NbV₅Ga₂ [P-4m2, No. 115] by DFT-PBEsol (remark: doubtful: it includes the strain energy of another functional's geometry) → enthalpy of formation -0.17 eV atom⁻¹
In₂MnFeO₆ [P-6m2, No. 187] by DFT (r2SCAN) (remark: not the ground state; doubtful: it includes the strain energy of another functional's geometry) → enthalpy of formation -1.83 eV atom⁻¹
In₄AsPO₁₀ [P1, No. 1] by MACE-MPA-0 (machine-learned potential) → enthalpy of formation -1.78 eV atom⁻¹
Mn₂CuAuIn₈ [P422, No. 89] by DFT-PBEsol (remark: not the ground state; doubtful: it includes the strain energy of another functional's geometry) → enthalpy of formation 0.04 eV atom⁻¹